(101) surface of α-cristobalite SiO2 with 4.9 Q³ silanols/nm², band of the bend of OH bonded to Si (mixed with the Si-O stretch of OH bonded to Si; motion of the slab's own bonds; the lower in wavenumber of 2 such; one mode per cell) at the reacting site before the step O-SiMe3* + Si2Cl6 → O-Si(SiCl3)Cl2* + SiMe3Cl (earlier: SiMe3(NMe2) binds at O-H and loses NMe2 as HNMe2; SiCl3 = trichlorosilyl), simulation cell of 1.6 nm²
functional: r²SCAN+rVV10
remark: such values missed their lab check in r2SCAN+rVV10
ω_harm: 885 cm⁻¹